Computed values

With rMS-RPBEl, we obtain for Mg14MnGa (P-6m2) a density of states within about 0.4 eV of the Fermi energy of 0.414 states/eV per atom, a spin polarisation near the Fermi level of -21.09 % and a maximum local spin moment of 4.038 μ_B.